At the PBEsol level, the neutral point defect O_i in orthorhombic calcium hafnate (40-atom supercell) shows a calculated widest gap in the density of states around E_F of 4.145 eV and a calculated energy gap between occupied and unoccupied states of 4.145 eV.

According to PBEsol+SOC, Mn3CdGe2 in P6/mmm has a density of electronic states g(E) within roughly 0.4 eV on either side of the Fermi level of 0.652 states/eV per atom, a largest local magnetic moment (spin contribution) of 2.627 μB and a magnitude of the largest atomic orbital magnetic moment of 0.015 μB.

According to PBEsol, Ba8AuIn2 in C2/m has an enthalpy of formation of -0.32 eV per atom.

According to HSE06, Zr substituting for Y in Mg3Y3RhCuZn in P3 (1 in 9) has a substitutional energy of 0.53 eV.

According to LDA, the neutral point defect B_i in Mg2Au9Zn in P4/mmm (24-atom supercell) has a density of electronic states g(E) within roughly 0.4 eV on either side of the Fermi level of 0.288 states/eV per atom.

At the r²SCAN level, Sc2Hf2CoIrCu2 in P-4m2 shows a density of electronic states g(E) within roughly 0.4 eV on either side of the Fermi level of 0.648 states/eV per atom.

At the PBEsol level, Li4SO3H4 in Pm (remark: doubtful: the cell and its end members may not have kept one structure) shows an alloy formation enthalpy from the Ama2 parent compounds LiOH and LiSH of 29.49 meV per atom.

According to PBEsol, CaPt2In in P63/mmc has an elastic tensor component C33 of 149.8 GPa, an elastic tensor component C44 of 39.41 GPa, a Poisson's ratio (Hill) of 0.339, a polycrystalline longitudinal sound velocity of 3.757 km/s, a S-wave velocity of the polycrystalline material of 1.855 km/s and a Debye temperature from elastic wave velocities of 228.8 K.

According to HSE06, the (110) surface of Pb2Sn2S3Se in P4mm (11.7 Å film) has a mean nearest-neighbour (NN) spacing of 2.647 Å, a height difference between the highest and lowest nuclei in the film of 9.284 Å and a closest atom–atom distance of 2.553 Å.

At the r²SCAN level, La3ScO6 in R3 shows an enthalpy of formation of -3.72 eV per atom.

According to TM, TaNbV2O10 in P1 has a calculated widest gap in the density of states around E_F of 1.925 eV and a calculated energy gap between occupied and unoccupied states of 1.925 eV.

According to r²SCAN, Pb3O4 in P42/mbc has a lattice parameter a of 8.902 Å, a cell parameter along the c axis of 6.646 Å, a density of 8.646 g/cm³, a mean nearest-neighbour (NN) spacing of 2.194 Å and an avg. distance from Pb to its 3 NNs of 2.236 Å. When it is measured, a = 8.815, c = 6.565 Å (minium) and the density is 9.1 g/cm³ (298 K).

At the rev-vdW-DF2 level, the neutral point defect v_As (site 2 of 5) in Al6As5Sb in P3m1 (48-atom supercell) (remark: doubtful: the moment doesn't fit the electron count, so bands are partly filled on this k-mesh) shows a total spin moment per cell of 0.719 μB and a largest local magnetic moment (spin contribution) of 0.035 μB.

At the r²SCAN level, CaRhFeAs2 in F222 shows a density of electronic states g(E) within roughly 0.4 eV on either side of the Fermi level of 0.476 states/eV per atom.

According to vdW-DF2, CaPb3 in Pm-3m (remark: doubtful) has a density of electronic states g(E) within roughly 0.4 eV on either side of the Fermi level of 0.501 states/eV per atom.

According to PBEsol, the point defect Se_Cl in KClF2 in R-3m (substitution level 1/8) has a total spin moment per cell of 1 μB and a largest local magnetic moment (spin contribution) of 0.345 μB.

According to rSCAN, the neutral point defect v_Co in pyrite cobalt disulfide (24-atom supercell) has a density of electronic states g(E) within roughly 0.4 eV on either side of the Fermi level of 0.304 states/eV per atom, a spin polarisation of the electronic states near the Fermi level of 98.51 %, a total spin moment per cell of 5.001 μB and a largest local magnetic moment (spin contribution) of 0.843 μB.

According to r2SCAN+rVV10, the (100) surface plane of VCr8 in I4/mmm (17.0 Å thick film) (remark: doubtful: a missing or small moment may come from starting with too little spin, or none) has a density of electronic states g(E) within roughly 0.2 eV on either side of the Fermi level of 0.771 states/eV per atom.

According to BLYP, the point defect Zr_Ta (site 3 of 3) in Ta3TiVC5 in R3m (substitution level 1/12) (remark: doubtful: it includes the strain energy of another functional's geometry) has a substitutional energy of -0.60 eV.

According to PBEsol, Li substituting for Na (next to 4 F and 2 H) in Na4HF3 in Pm-3m (1 in 16) has a substitutional energy of -0.17 eV.

According to PBEsol, the (100) surface plane of La4HfAs5 in I4 (18.8 Å thick film) has a work function φ of 3.32 eV.

At the r²SCAN level, a neutral Sn-on-Cu antisite (site 1 of 2) in AgCu4AuSn2 in Amm2 (32-atom cell, from the pure elements) shows a formation energy of 1.46 eV.

At the PBEsol level, Pb2Sn2SeTe3 in C2/m shows a min. optical phonon freq. at Γ (imag. as negative) of 28.00 cm-1.

At the PBEsol level, Ag8InGaSn2Sb4 in Fmm2 shows a calculated E_gap of 0.00 eV.

At the HSE06 level, the (010) surface plane of CaTi2WO8 in C2/m (9.6 Å thick film) shows a mean nearest-neighbour (NN) spacing of 1.836 Å, a height difference between the highest and lowest nuclei in the film of 8.856 Å and a closest atom–atom distance of 1.748 Å.

According to PBEsol, the point defect Te_In in indium monosulfide in Pnnm (Te doping level: 25%) has a calculated energy gap between occupied and unoccupied states of 0.000 eV.

According to MS1, the (010) surface plane of Fe3Si4 in C2/m (7.2 Å thick film) has a work function φ of 4.53 eV.

According to r²SCAN, the neutral point defect Pd_i in PdZn2F6 in P-31m (27-atom supercell) (remark: doubtful: a missing or small moment may come from starting with too little spin, or none) has a density of electronic states g(E) within roughly 0.4 eV on either side of the Fermi level of 0.219 states/eV per atom.

According to r2SCAN+SOC, the neutral point defect Hf_V in HfTa2VC3 in R3m (28-atom supercell) has a density of electronic states g(E) within roughly 0.4 eV on either side of the Fermi level of 0.495 states/eV per atom.

At the vdW-DF3-opt2 level, YSc6Se7S in Pmm2 (well-separated dopants) shows a density of electronic states g(E) within roughly 0.4 eV on either side of the Fermi level of 0.459 states/eV per atom.

According to PET-OMAD-S (machine-learned potential), the neutral point defect Sb_Ta in Zr5TaSb2 in C2/c (32-site supercell, all Δμ = 0 relative to the elemental phases) has a formation energy of -2.05 eV.

According to PBEsol, the neutral point defect v_Al (5-fold site) in LaAg2Al2 in P4/nmm (40-atom supercell) has a density of electronic states g(E) within roughly 0.4 eV on either side of the Fermi level of 0.629 states/eV per atom.